DFT-r2SCAN predicts that neutral Fe on the Zn site in FeNi9Zn2 (P4/mmm) (48-atom supercell, elemental reference states) has a formation energy E_f of -0.20 eV.
DFT-PBEsol gives the (100) facet of NaAg2Cl3 (I4/mmm) (9.7 Å thick film) a VBM depth below vacuum of 5.22 eV.
BEEF-vdW gives neutral In on the Cu site (site 3 of 3) in MgCu9In2 (C2/m) (supercell of 36 atoms) a near-Fermi-level density of states (DOS, window half-width ≈ 0.4 eV) of 0.359 states/eV per atom.
DFT-r2SCAN gives substitutional N on the C site (site 1 of 4) in ordered Ge2.75Si0.25C (Pm) (1 in every 8 substituted) (remark: doubtful) a ΔE_sub of 0.00 eV.
DFT-r2SCAN gives the (110) facet of Ta3Mo (Fm-3m) (6.9 Å thick film) a surface energy of 2.68 J/m2.
DFT-r2SCAN gives a neutral Al-site vacancy in gamma′-trinickel aluminide (supercell of 32 atoms) a near-Fermi-level density of states (DOS, window half-width ≈ 0.4 eV) of 0.723 states/eV per atom, a spin polarization around the Fermi energy of -50.54 %, a net μ_spin per cell of 8.425 μ_B and a highest spin magnetic moment among all atomic sites of 0.441 μ_B.
SevenNet-0 (machine-learned potential) predicts that a neutral Pd-site vacancy (12-fold site) in CoPd5As (P4/mmm) (28-atom supercell, elemental reference states) has a formation energy E_f of 1.33 eV.
sX-LDA predicts that the (010) facet of BaAg2HfSe4 (I222) (11.4 Å thick film) has a calculated energy band gap of 2.04 eV.